Calculated properties

Zr solute atom in the Σ7 (321)/[1̄11] symmetric tilt GB in face-centred cubic Rh, on the Rh site under the strongest compression, 1 solute/0.81 nm² / DFT (r2SCAN) (remark: this method missed its lab check) / segregation energy from a substitutional site in bulk Rh (negative if bound): 0.11 eV